Computed values

Formula	Space group	System	Functional	Result
ordered Cd$_{0.5}$Zn$_{0.5}$MnO$_2$	I$\bar{4}$	temperature: 300, grain: 50	r²SCAN+U	share of the heat-carrying phonons' scattering that is by four-phonon collisions at 300 K by the Boltzmann equation in r2SCAN+U 14.5 %; free path beyond which half of the heat is carried at 300 K by the Boltzmann equation in r2SCAN+U 45.7 nm; share of the lattice thermal conductivity in r2SCAN+U at 300 K that is left in grains of 50 nm 54 %
RbCoMn$_2$O$_6$	P$\bar{3}$1m	temperature: 300	r²SCAN+U	share of the heat-carrying phonons' scattering that is by four-phonon collisions at 300 K by the Boltzmann equation in r2SCAN+U 10.0 %; free path beyond which half of the heat is carried at 300 K by the Boltzmann equation in r2SCAN+U 36.7 nm
La$_3$Co$_2$NbO$_9$	P2$_1$/c	temperature: 300	r²SCAN+U	share of the heat-carrying phonons' scattering that is by four-phonon collisions at 300 K by the Boltzmann equation in r2SCAN+U 4.0 %; free path beyond which half of the heat is carried at 300 K by the Boltzmann equation in r2SCAN+U 40.0 nm
SrCuPt$_2$O$_6$	Cmmm	temperature: 300	r²SCAN+U	share of the heat-carrying phonons' scattering that is by four-phonon collisions at 300 K by the Boltzmann equation in r2SCAN+U 6.7 %; free path beyond which half of the heat is carried at 300 K by the Boltzmann equation in r2SCAN+U 132.3 nm
Ni$_5$O$_8$	P2/m	temperature: 300	r²SCAN+U	share of the heat-carrying phonons' scattering that is by four-phonon collisions at 300 K by the Boltzmann equation in r2SCAN+U 3.0 %; free path beyond which half of the heat is carried at 300 K by the Boltzmann equation in r2SCAN+U 52.3 nm
WBO$_3$	R$\bar{3}$c	temperature: 300, grain: 20	r²SCAN+U	share of the heat-carrying phonons' scattering that is by four-phonon collisions at 300 K by the Boltzmann equation in r2SCAN+U 3.0 %; free path beyond which half of the heat is carried at 300 K by the Boltzmann equation in r2SCAN+U 93.5 nm
Cu$_2$CdO$_4$	I4$_1$/a	-	r²SCAN+U	share of the heat-carrying phonons' scattering that is by four-phonon collisions at 300 K by the Boltzmann equation in r2SCAN+U 5.6 %
Cu$_{13}$Mg$_6$Co$_3$RhSb$_3$O$_{26}$	R3	temperature: 300, grain: 50	r²SCAN+U	share of the heat-carrying phonons' scattering that is by four-phonon collisions at 300 K by the Boltzmann equation in r2SCAN+U 15.4 %; free path beyond which half of the heat is carried at 300 K by the Boltzmann equation in r2SCAN+U 273.3 nm
MgNiO$_2$	I4$_1$/amd	temperature: 300	r²SCAN+U	share of the heat-carrying phonons' scattering that is by four-phonon collisions at 300 K by the Boltzmann equation in r2SCAN+U 5.6 %; free path beyond which half of the heat is carried at 300 K by the Boltzmann equation in r2SCAN+U 399.6 nm; rise in the lattice thermal conductivity in r2SCAN+U at 300 K with one isotope of each element 2.9 %
MgNiMnF$_6$	P4$_2$nm	temperature: 300	r²SCAN+U	share of the heat-carrying phonons' scattering that is by four-phonon collisions at 300 K by the Boltzmann equation in r2SCAN+U 9.0 %; free path beyond which half of the heat is carried at 300 K by the Boltzmann equation in r2SCAN+U 22.4 nm
VO	Pmmn	temperature: 300	r²SCAN+U	share of the heat-carrying phonons' scattering that is by four-phonon collisions at 300 K by the Boltzmann equation in r2SCAN+U 5.9 %; free path beyond which half of the heat is carried at 300 K by the Boltzmann equation in r2SCAN+U 70.4 nm; rise in the lattice thermal conductivity in r2SCAN+U at 300 K with one isotope of each element 0.1 %
CmVO$_4$	P2$_1$/c	temperature: 300	r²SCAN+U	share of the heat-carrying phonons' scattering that is by four-phonon collisions at 300 K by the Boltzmann equation in r2SCAN+U 9.4 %; free path beyond which half of the heat is carried at 300 K by the Boltzmann equation in r2SCAN+U 13.2 nm
NiTi(BO$_3$)$_2$	R$\bar{3}$	temperature: 300	r²SCAN+U	share of the heat-carrying phonons' scattering that is by four-phonon collisions at 300 K by the Boltzmann equation in r2SCAN+U 3.7 %; free path beyond which half of the heat is carried at 300 K by the Boltzmann equation in r2SCAN+U 30.9 nm
Cu$_2$V$_2$O$_7$	Pnma	temperature: 300	r²SCAN+U	share of the heat-carrying phonons' scattering that is by four-phonon collisions at 300 K by the Boltzmann equation in r2SCAN+U 20.5 %; free path beyond which half of the heat is carried at 300 K by the Boltzmann equation in r2SCAN+U 20.0 nm
Cs2Ni2(SeO4)3	P213	temperature: 300	r²SCAN+U	share of the heat-carrying phonons' scattering that is by four-phonon collisions at 300 K by the Boltzmann equation in r2SCAN+U 11.5 %; free path beyond which half of the heat is carried at 300 K by the Boltzmann equation in r2SCAN+U 32.1 nm
Hg4Fe2In3Cr3O16	R-3m	temperature: 300	r²SCAN+U	share of the heat-carrying phonons' scattering that is by four-phonon collisions at 300 K by the Boltzmann equation in r2SCAN+U 8.2 %; free path beyond which half of the heat is carried at 300 K by the Boltzmann equation in r2SCAN+U 7.5 nm
RbNiO$_2$	C2/m	temperature: 300	r²SCAN+U	share of the heat-carrying phonons' scattering that is by four-phonon collisions at 300 K by the Boltzmann equation in r2SCAN+U 17.3 %; free path beyond which half of the heat is carried at 300 K by the Boltzmann equation in r2SCAN+U 8.5 nm
BaCu$_2$O$_4$	Pnma	temperature: 300	r²SCAN+U	share of the heat-carrying phonons' scattering that is by four-phonon collisions at 300 K by the Boltzmann equation in r2SCAN+U 11.1 %; free path beyond which half of the heat is carried at 300 K by the Boltzmann equation in r2SCAN+U 11.9 nm
MnPdPt$_2$O$_6$	Cmmm	temperature: 300	r²SCAN+U	share of the heat-carrying phonons' scattering that is by four-phonon collisions at 300 K by the Boltzmann equation in r2SCAN+U 8.4 %; free path beyond which half of the heat is carried at 300 K by the Boltzmann equation in r2SCAN+U 136.5 nm
NiMo(BO$_3$)$_2$	R$\bar{3}$	temperature: 300	r²SCAN+U	share of the heat-carrying phonons' scattering that is by four-phonon collisions at 300 K by the Boltzmann equation in r2SCAN+U 3.3 %; free path beyond which half of the heat is carried at 300 K by the Boltzmann equation in r2SCAN+U 53.1 nm; rise in the lattice thermal conductivity in r2SCAN+U at 300 K with one isotope of each element 4.1 %